Crystal & System & Method & Remark & Isotropic Ga-69 hyperfine coupling constant of the atom with the largest spin density, charge state 0 [MHz] \\
\hline
missing nitrogen atom with 2 added hydrogen atoms near the GaN(0001)/Al$_{2}$O$_{3}$ interface & 4.1 Å from the Al$_{2}$O$_{3}$/Ga-face GaN(0001) interface (interface 1), on the GaN side & hybrid DFT (HSE06) & one site in one model; this method missed its lab check & 926.4 \\